Computed values

Compound & Space group & System & Theory & Remark & Surface energy [J/m2] \\
\hline
Hf₂N₂Se & P6₃/mmc, no. 194 & (11-20) face, 5.4 Å film & MS-PBEl & doubtful: it includes the strain energy of another functional's geometry & 1.1 \\
Hf₂C & R-3m, no. 166 & (10-11) face, 11.1 Å film & PET-OMAD-S (machine-learned potential) & - & 2.2 \\
Sc₂BiSbO₈ & Cmmm, no. 65 & (010) face, 3.5 Å film & DFT (PBEsol) & - & 1.0 \\
Au₃Ag & P6₃/mmc, no. 194 & (0001) face, 7.2 Å film & DFT (PBEsol) & - & 0.9 \\
Sc4InAl & P-6m2 & (11-20) surface, 4.9 Å film & r2SCAN meta-GGA & - & 1.2 \\
NaBeP & P4/nmm, no. 129 & (100) face, 7.5 Å film & DFT (PBEsol) & - & 0.6 \\
Pd₆Au₂Ag & C2/m, no. 12 & (001) face, 7.9 Å film & SevenNet-l3i5 (machine-learned potential) & - & 1.6 \\
HoPd2Si2 & I4/mmm & (100) surface, 4.1 Å film & PET-OMat-S (machine-learned potential) & - & 1.4 \\